Calculated properties

| Crystal | Space group | Functional | Remark | net spin moment [μ_B/atom] |
|---|---|---|---|---|
| ZnGaBS4 | I-4, no. 82 | r²SCANh | - | 0.00 |
| UVB4 | Cmmm, no. 65 | DFT (r2SCAN) | - | 0.00 |
| EuSn3 | Pm-3m, no. 221 | DFT (PBE) | - | 0.00 |
| Na2NiCl6 | Fm-3m, no. 225 | r²SCAN+rVV10 | - | 0.00 |
| Tl2TiS3 | P21/m, no. 11 | r²SCAN+rVV10 | - | 0.00 |
| In3GaP4 | P-43m, no. 215 | DFT (r2SCAN) | - | 0.00 |
| Y3Ni7Be2 | R-3m, no. 166 | DFT (PBEsol) | - | 0.00 |
| Na2LiNiSbO5 | P-1, no. 2 | r²SCAN+U | the magnetic order is undecided | 0.20 |
| NaLiTe | P63/mmc, no. 194 | DFT (r2SCAN) | - | 0.00 |
| Eu2AlTaO6 | Fm-3m, no. 225 | DFT (PBE) | - | 1.40 |
| NaCuV2O6 | I222 | DFT (PBEsol) | - | 0.00 |
| SrUTi2O6 | Pmn21, no. 31 | DFT (r2SCAN) | - | 0.21 |
| rubidium indium diselenide (RbInSe2) | C2/c, no. 15 | HSEsol | - | 0.00 |
| Hf4CuSi4 | C2/m, no. 12 | DFT (PBE) | - | 0.00 |
| Rh2VGa | Fm-3m | DFT (PBE) | - | 0.41 |
| aragonite-type lead carbonate | - | DFT (PBE) | - | 0.00 |
| VIr2 | Immm, no. 71 | DFT (PBE) | - | 0.00 |
| CoMnF8 | C2/m, no. 12 | r²SCAN+U | - | 0.40 |
| L12 TaRh3 | - | DFT (PBE) | - | 0.00 |
| Rb3TeBr | R3c, no. 161 | r²SCAN+rVV10 | - | 0.00 |
| Fe2Co2B3P | P21/m, no. 11 | DFT (r2SCAN) | - | 0.00 |
| Fr2CdSnPo4 | C2 | DFT (r2SCAN) | - | 0.00 |
| BiCoO3 | I4/m | DFT (r2SCAN) | - | 0.00 |
| HfIrSi | P213, no. 198 | DFT (PBE) | - | 0.00 |